Relaxed structures from a DFT study of O2 adsorbed on Ru(0001) precovered with 2.9 CH2CHCH2 per nm²

They can include metastable forms and reference structures, such as a clean host or a free molecule. Learned potentials proposed many of the starting structures, and made any amorphous part.

A slab (C9H15O2Ru64), relaxed in rev-vdW-DF2 with the first 32 atoms held:
90
Lattice="10.8425 0 0 -5.4212 9.3898 0 0 0 22.5" pbc="T T F"
Ru 0 1.565 6
Ru 2.711 1.565 6
Ru 5.421 1.565 6
Ru 8.132 1.565 6
Ru -1.355 3.912 6
Ru 1.355 3.912 6
Ru 4.066 3.912 6
Ru 6.777 3.912 6
Ru -2.711 6.26 6
Ru 0 6.26 6
Ru 2.711 6.26 6
Ru 5.421 6.26 6
Ru -4.066 8.607 6
Ru -1.355 8.607 6
Ru 1.355 8.607 6
Ru 4.066 8.607 6
Ru 1.355 0.783 8.138
Ru 4.066 0.783 8.138
Ru 6.777 0.783 8.138
Ru 9.487 0.783 8.138
Ru 0 3.13 8.138
Ru 2.711 3.13 8.138
Ru 5.421 3.13 8.138
Ru 8.132 3.13 8.138
Ru -1.355 5.477 8.138
Ru 1.355 5.477 8.138
Ru 4.066 5.477 8.138
Ru 6.777 5.477 8.138
Ru -2.711 7.825 8.138
Ru 0 7.825 8.138
Ru 2.711 7.825 8.138
Ru 5.421 7.825 8.138
Ru 0.021 1.569 10.25
Ru 2.708 1.567 10.269
Ru 5.426 1.558 10.268
Ru 8.14 1.572 10.259
Ru -1.342 3.916 10.281
Ru 1.364 3.911 10.268
Ru 4.055 3.908 10.273
Ru 6.794 3.907 10.27
Ru -2.697 6.255 10.259
Ru -0.01 6.257 10.259
Ru 2.718 6.25 10.252
Ru 5.421 6.261 10.281
Ru -4.048 8.607 10.282
Ru -1.354 8.602 10.259
Ru 1.373 8.617 10.264
Ru 4.079 8.601 10.258
Ru 1.365 0.758 12.327
Ru 4.11 0.751 12.339
Ru 9.463 0.766 12.349
Ru -0.004 3.146 12.331
Ru 8.126 3.113 12.345
Ru 5.465 3.157 12.298
Ru 6.777 5.455 12.315
Ru 1.327 5.56 12.325
Ru 2.704 7.756 12.344
Ru 5.42 7.838 12.333
Ru 6.711 0.826 12.373
Ru 2.752 3.094 12.391
Ru -1.371 5.467 12.4
Ru 4.112 5.459 12.383
Ru -2.718 7.805 12.388
Ru 0.098 7.863 12.473
O 5.4 0.1 13.755
O 1.439 7.011 13.767
C 10.758 0.059 14.177
C 9.524 2.229 14.161
H 0.877 0.604 14.392
H -0.355 2.784 14.372
C 9.552 0.812 14.463
C 2.982 4.404 14.543
C -2.518 6.378 14.467
C -2.579 7.809 14.55
H 8.661 2.78 14.587
C 3.084 2.982 14.561
C 4.097 5.316 14.555
C -1.314 5.604 14.561
H 7.369 5.829 14.589
H 5.371 8.432 14.613
H 1.994 4.839 14.725
H 4.059 2.547 14.817
H 5.047 4.897 14.91
H -0.422 6.143 14.897
H -1.665 8.315 14.879
H 8.723 0.347 15.002
H 2.24 2.433 14.99
H -1.425 4.614 15.008
H 3.875 6.31 14.959
H -3.489 8.217 14.994

A slab (C9H15O2Ru64), relaxed in rev-vdW-DF2 with the first 32 atoms held:
90
Lattice="10.8425 0 0 -5.4212 9.3898 0 0 0 22.5" pbc="T T F"
Ru 0 1.565 6
Ru 2.711 1.565 6
Ru 5.421 1.565 6
Ru 8.132 1.565 6
Ru -1.355 3.912 6
Ru 1.355 3.912 6
Ru 4.066 3.912 6
Ru 6.777 3.912 6
Ru -2.711 6.26 6
Ru 0 6.26 6
Ru 2.711 6.26 6
Ru 5.421 6.26 6
Ru -4.066 8.607 6
Ru -1.355 8.607 6
Ru 1.355 8.607 6
Ru 4.066 8.607 6
Ru 1.355 0.783 8.138
Ru 4.066 0.783 8.138
Ru 6.777 0.783 8.138
Ru 9.487 0.783 8.138
Ru 0 3.13 8.138
Ru 2.711 3.13 8.138
Ru 5.421 3.13 8.138
Ru 8.132 3.13 8.138
Ru -1.355 5.477 8.138
Ru 1.355 5.477 8.138
Ru 4.066 5.477 8.138
Ru 6.777 5.477 8.138
Ru -2.711 7.825 8.138
Ru 0 7.825 8.138
Ru 2.711 7.825 8.138
Ru 5.421 7.825 8.138
Ru 0.025 1.575 10.247
Ru 2.716 1.556 10.269
Ru 5.433 1.572 10.273
Ru 8.137 1.57 10.251
Ru -1.353 3.902 10.278
Ru 1.369 3.915 10.27
Ru 4.078 3.905 10.261
Ru 6.785 3.908 10.284
Ru -2.701 6.249 10.252
Ru 0.021 6.25 10.262
Ru 2.7 6.268 10.269
Ru 5.435 6.265 10.268
Ru -4.051 8.605 10.266
Ru -1.364 8.597 10.268
Ru 1.392 8.588 10.255
Ru 4.051 8.59 10.266
Ru 1.346 0.768 12.321
Ru 6.722 0.769 12.345
Ru 9.53 0.77 12.329
Ru 5.429 3.15 12.34
Ru -0.036 3.179 12.33
Ru -1.324 5.499 12.317
Ru 4.048 5.51 12.317
Ru 5.436 7.813 12.297
Ru 0.016 7.888 12.334
Ru 4.127 0.718 12.351
Ru 2.739 3.089 12.372
Ru 8.19 3.096 12.362
Ru 1.401 5.444 12.376
Ru 6.79 5.468 12.365
Ru -2.722 7.809 12.385
Ru 2.732 7.823 12.55
O 0.038 9.381 13.751
C -0.216 0.438 14.24
C -1.367 2.706 14.238
C 2.74 4.984 14.202
C 3.933 2.756 14.27
H 4.926 3.296 14.344
H 3.745 5.495 14.34
O 2.711 7.888 14.288
H 0.786 0.934 14.382
H -0.345 3.174 14.382
H -1.745 5.787 14.426
C -2.718 6.343 14.37
C 9.465 1.262 14.454
C 2.771 3.56 14.504
C 6.92 5.561 14.527
C -2.637 7.763 14.552
H 5.166 8.824 14.685
H 3.981 1.776 14.753
H 2.021 5.608 14.759
H 8.602 0.804 14.946
H 8.78 3.295 14.856
H 7.045 4.55 14.926
H -1.669 8.174 14.852
H 6.074 6.094 14.978
H -3.499 8.235 15.034
H 1.946 3.13 15.08

A slab (C9H15O2Ru64), relaxed in rev-vdW-DF2 with the first 32 atoms held:
90
Lattice="10.8425 0 0 -5.4212 9.3898 0 0 0 22.5" pbc="T T F"
Ru 0 1.565 6
Ru 2.711 1.565 6
Ru 5.421 1.565 6
Ru 8.132 1.565 6
Ru -1.355 3.912 6
Ru 1.355 3.912 6
Ru 4.066 3.912 6
Ru 6.777 3.912 6
Ru -2.711 6.26 6
Ru 0 6.26 6
Ru 2.711 6.26 6
Ru 5.421 6.26 6
Ru -4.066 8.607 6
Ru -1.355 8.607 6
Ru 1.355 8.607 6
Ru 4.066 8.607 6
Ru 1.355 0.783 8.138
Ru 4.066 0.783 8.138
Ru 6.777 0.783 8.138
Ru 9.487 0.783 8.138
Ru 0 3.13 8.138
Ru 2.711 3.13 8.138
Ru 5.421 3.13 8.138
Ru 8.132 3.13 8.138
Ru -1.355 5.477 8.138
Ru 1.355 5.477 8.138
Ru 4.066 5.477 8.138
Ru 6.777 5.477 8.138
Ru -2.711 7.825 8.138
Ru 0 7.825 8.138
Ru 2.711 7.825 8.138
Ru 5.421 7.825 8.138
Ru -0.001 1.558 10.24
Ru 1.364 3.916 10.249
Ru 2.708 1.569 10.291
Ru 5.435 1.563 10.264
Ru 8.142 1.57 10.299
Ru -1.34 3.907 10.284
Ru 4.075 3.91 10.279
Ru 6.776 3.911 10.27
Ru -2.707 6.265 10.26
Ru 0.006 6.257 10.274
Ru 2.711 6.256 10.267
Ru 5.431 6.258 10.259
Ru -4.058 8.611 10.281
Ru -1.352 8.592 10.252
Ru 1.347 8.607 10.282
Ru 4.07 8.612 10.269
Ru 6.83 0.738 12.343
Ru 5.407 3.119 12.308
Ru 6.793 5.481 12.307
Ru 2.712 7.821 12.309
Ru -2.717 7.86 12.307
Ru 1.379 0.728 12.375
Ru 4.029 0.832 12.399
Ru 9.466 0.772 12.36
Ru -0.006 3.131 12.401
Ru 2.753 3.15 12.363
Ru 8.122 3.136 12.378
Ru -1.353 5.504 12.368
Ru 1.355 5.53 12.356
Ru 4.112 5.473 12.371
Ru 5.451 7.795 12.371
Ru 0.047 7.866 12.371
O 0.004 1.483 13.621
O 1.41 3.979 13.609
C 0.342 8.878 14.306
H 6.577 0.256 14.448
C -2.656 4.669 14.396
C 4.182 6.968 14.42
C 4.431 0.058 14.494
C 4.177 1.462 14.514
C 8.099 3.242 14.542
H 7.222 5.225 14.461
C -1.463 5.461 14.528
C 4.101 5.541 14.544
H 3.219 7.523 14.48
C 5.375 7.757 14.543
H 5.027 2.131 14.715
H 3.229 1.81 14.932
H 7.147 2.859 14.924
H -0.582 4.954 14.94
H 3.14 5.126 14.864
H -1.609 6.478 14.905
H 0.608 8.006 14.922
H -1.782 8.78 14.853
H 5.25 8.794 14.869
H 8.979 2.734 14.953
H 4.969 5.045 14.995
H 6.241 7.255 14.991

A slab (C9H15O2Ru64), relaxed in rev-vdW-DF2 with the first 32 atoms held:
90
Lattice="10.8425 0 0 -5.4212 9.3898 0 0 0 22.5" pbc="T T F"
Ru 0 1.565 6
Ru 2.711 1.565 6
Ru 5.421 1.565 6
Ru 8.132 1.565 6
Ru -1.355 3.912 6
Ru 1.355 3.912 6
Ru 4.066 3.912 6
Ru 6.777 3.912 6
Ru -2.711 6.26 6
Ru 0 6.26 6
Ru 2.711 6.26 6
Ru 5.421 6.26 6
Ru -4.066 8.607 6
Ru -1.355 8.607 6
Ru 1.355 8.607 6
Ru 4.066 8.607 6
Ru 1.355 0.783 8.138
Ru 4.066 0.783 8.138
Ru 6.777 0.783 8.138
Ru 9.487 0.783 8.138
Ru 0 3.13 8.138
Ru 2.711 3.13 8.138
Ru 5.421 3.13 8.138
Ru 8.132 3.13 8.138
Ru -1.355 5.477 8.138
Ru 1.355 5.477 8.138
Ru 4.066 5.477 8.138
Ru 6.777 5.477 8.138
Ru -2.711 7.825 8.138
Ru 0 7.825 8.138
Ru 2.711 7.825 8.138
Ru 5.421 7.825 8.138
Ru 5.424 1.571 10.247
Ru 8.134 1.563 10.249
Ru 4.068 8.596 10.24
Ru 0.017 1.562 10.271
Ru 2.717 1.568 10.284
Ru -1.349 3.914 10.264
Ru 1.368 3.912 10.26
Ru 4.066 3.915 10.266
Ru 6.775 3.907 10.254
Ru -2.712 6.246 10.256
Ru 0 6.251 10.271
Ru 2.723 6.264 10.276
Ru 5.417 6.256 10.268
Ru -4.048 8.602 10.273
Ru -1.35 8.608 10.267
Ru 1.396 8.617 10.277
Ru 4.076 0.796 12.316
Ru 5.455 3.133 12.3
Ru 8.177 3.082 12.336
Ru 1.336 5.446 12.31
Ru 6.768 5.451 12.325
Ru 0.031 7.81 12.302
Ru 5.381 7.901 12.328
Ru 1.35 0.718 12.366
Ru 6.755 0.801 12.393
Ru -0.063 3.136 12.352
Ru 2.699 3.105 12.375
Ru -1.354 5.479 12.371
Ru 4.097 5.487 12.377
Ru -2.699 7.813 12.37
Ru 2.635 7.82 12.386
Ru 9.559 0.814 12.485
O -1.383 2.43 13.765
O -5.367 9.324 13.771
C 1.437 8.101 14.24
C -2.706 6.271 14.344
H 0.368 7.721 14.322
C 5.78 1.018 14.375
C 2.728 4.602 14.367
H 1.766 5.175 14.424
H 7.161 5.708 14.38
C 6.925 0.158 14.48
H 4.773 0.556 14.484
C 2.609 3.182 14.542
C 3.943 5.364 14.528
C -1.517 5.482 14.532
C -2.794 7.694 14.532
H 5.847 2.007 14.84
H -1.651 4.44 14.838
H -3.76 8.101 14.842
H 7.83 0.558 14.948
H 1.636 2.803 14.869
H 3.85 6.382 14.919
H 2.018 7.46 14.922
H 3.461 2.679 15.011
H 4.782 4.813 14.972
H -0.687 5.988 15.038
H -1.936 8.159 15.03

A slab (C9H15O2Ru64), relaxed in rev-vdW-DF2 with the first 32 atoms held:
90
Lattice="10.8425 0 0 -5.4212 9.3898 0 0 0 22.5" pbc="T T F"
Ru 0 1.565 6
Ru 2.711 1.565 6
Ru 5.421 1.565 6
Ru 8.132 1.565 6
Ru -1.355 3.912 6
Ru 1.355 3.912 6
Ru 4.066 3.912 6
Ru 6.777 3.912 6
Ru -2.711 6.26 6
Ru 0 6.26 6
Ru 2.711 6.26 6
Ru 5.421 6.26 6
Ru -4.066 8.607 6
Ru -1.355 8.607 6
Ru 1.355 8.607 6
Ru 4.066 8.607 6
Ru 1.355 0.783 8.138
Ru 4.066 0.783 8.138
Ru 6.777 0.783 8.138
Ru 9.487 0.783 8.138
Ru 0 3.13 8.138
Ru 2.711 3.13 8.138
Ru 5.421 3.13 8.138
Ru 8.132 3.13 8.138
Ru -1.355 5.477 8.138
Ru 1.355 5.477 8.138
Ru 4.066 5.477 8.138
Ru 6.777 5.477 8.138
Ru -2.711 7.825 8.138
Ru 0 7.825 8.138
Ru 2.711 7.825 8.138
Ru 5.421 7.825 8.138
Ru 0.014 1.57 10.273
Ru 2.714 1.565 10.266
Ru 5.435 1.568 10.277
Ru 8.123 1.568 10.266
Ru -1.352 3.909 10.266
Ru 1.356 3.908 10.253
Ru 4.065 3.91 10.263
Ru 6.786 3.905 10.284
Ru -2.713 6.246 10.259
Ru 0 6.252 10.276
Ru 2.718 6.262 10.266
Ru 5.428 6.267 10.267
Ru -4.069 8.61 10.272
Ru -1.338 8.606 10.254
Ru 1.374 8.615 10.264
Ru 4.065 8.587 10.277
Ru 1.343 0.778 12.313
Ru 4.063 0.766 12.315
Ru 9.523 0.782 12.305
Ru 5.44 3.14 12.315
Ru 1.368 5.47 12.307
Ru 6.773 5.479 12.309
Ru 0.008 7.76 12.302
Ru 5.423 7.833 12.317
Ru 6.784 0.755 12.397
Ru 0.022 3.139 12.36
Ru 2.759 3.114 12.358
Ru 8.127 3.148 12.408
Ru -1.335 5.545 12.363
Ru 4.094 5.497 12.385
Ru -2.736 7.859 12.376
Ru 2.699 7.877 12.381
O 6.971 0.164 14.28
C -1.018 6.834 14.255
O 2.333 8.338 14.279
C -2.416 8.954 14.289
H 3.949 0.163 14.4
H 9.204 1.256 14.437
C 9.3 2.367 14.37
C 3.068 4.745 14.423
H -0.112 7.482 14.425
C -0.2 2.901 14.492
C 3.199 3.298 14.464
C -2.281 7.533 14.491
C 8.088 3.095 14.585
H 2.052 5.166 14.563
C 4.163 5.651 14.568
H 2.145 0.052 14.766
H 4.2 2.955 14.774
H -0.858 5.915 14.841
H 0.528 2.164 14.851
H 7.224 2.52 14.925
H 3.936 6.666 14.904
H 2.411 2.755 14.995
H -0.111 3.863 15.012
H 8.178 4.094 15.026
H 5.101 5.236 14.954
H -3.078 7.006 15.024

A slab (C9H15O2Ru64), relaxed in rev-vdW-DF2 with the first 32 atoms held:
90
Lattice="10.8425 0 0 -5.4212 9.3898 0 0 0 22.5" pbc="T T F"
Ru 0 1.565 6
Ru 2.711 1.565 6
Ru 5.421 1.565 6
Ru 8.132 1.565 6
Ru -1.355 3.912 6
Ru 1.355 3.912 6
Ru 4.066 3.912 6
Ru 6.777 3.912 6
Ru -2.711 6.26 6
Ru 0 6.26 6
Ru 2.711 6.26 6
Ru 5.421 6.26 6
Ru -4.066 8.607 6
Ru -1.355 8.607 6
Ru 1.355 8.607 6
Ru 4.066 8.607 6
Ru 1.355 0.783 8.138
Ru 4.066 0.783 8.138
Ru 6.777 0.783 8.138
Ru 9.487 0.783 8.138
Ru 0 3.13 8.138
Ru 2.711 3.13 8.138
Ru 5.421 3.13 8.138
Ru 8.132 3.13 8.138
Ru -1.355 5.477 8.138
Ru 1.355 5.477 8.138
Ru 4.066 5.477 8.138
Ru 6.777 5.477 8.138
Ru -2.711 7.825 8.138
Ru 0 7.825 8.138
Ru 2.711 7.825 8.138
Ru 5.421 7.825 8.138
Ru 4.08 3.906 10.248
Ru 2.712 1.549 10.266
Ru 8.137 1.549 10.27
Ru -0.005 1.558 10.272
Ru 5.42 1.566 10.276
Ru -1.335 3.888 10.256
Ru 1.357 3.891 10.267
Ru 6.775 3.901 10.274
Ru -2.713 6.267 10.259
Ru 0.007 6.27 10.26
Ru 2.717 6.254 10.275
Ru 5.421 6.254 10.297
Ru -4.075 8.586 10.255
Ru -1.338 8.595 10.254
Ru 1.364 8.598 10.264
Ru 4.065 8.596 10.269
Ru 1.341 0.761 12.313
Ru 4.095 0.773 12.334
Ru 6.765 0.803 12.331
Ru 5.41 3.099 12.312
Ru 8.127 3.172 12.329
Ru -1.402 5.444 12.305
Ru 4.073 5.447 12.34
Ru 6.785 5.44 12.345
Ru 1.313 5.467 12.322
Ru -0.009 7.822 12.33
Ru 5.423 7.803 12.34
Ru 9.489 0.82 12.383
Ru 2.744 3.115 12.407
Ru 0.063 3.173 12.369
Ru 2.715 7.808 12.369
Ru -2.712 7.856 12.427
O -2.614 4.664 13.85
C 0.847 4.186 14.22
C -3.927 8.542 14.218
C -1.441 8.577 14.208
C 8.134 0.124 14.315
C 3.393 3.964 14.343
H 1.024 5.314 14.306
H 1.46 0.26 14.404
H 3.986 0.297 14.409
H 7.127 0.639 14.356
H 3.481 5.08 14.415
C 9.259 0.988 14.538
C 2.066 3.418 14.483
C -2.674 7.882 14.53
C 2.687 8.08 14.512
H -0.518 8.115 14.609
H 6.004 8.053 14.614
H 9.03 2.017 14.845
H -0.046 4.008 14.846
H 4.213 3.453 14.856
H 1.751 7.67 14.907
H 1.962 2.479 15.037
H -2.65 6.915 15.049
H 3.57 7.654 15.005
H 10.111 0.552 15.072
O -2.397 4.629 15.198
